First-principles data

crystal	symmetry	case	functional	result
2H-WS2	P63/mmc, hexagonal	Cu_i, at the chemical potential limit most favorable to the defect	r2SCAN+rVV10 with HSE06 band edges	defect formation energy at the valence band maximum (q = +1) 0.46 eV; defect formation energy at the valence band maximum (q = 0) 1.96 eV; defect formation energy at the valence band maximum (q = -1) 3.84 eV
AgSbF6	Ia-3	interstitial Ag, in the growth that favours it most	r2SCAN with HSE06 band edges	defect formation energy at the valence band maximum (q = +1) -1.54 eV; defect formation energy at the valence band maximum (q = -1) 5.01 eV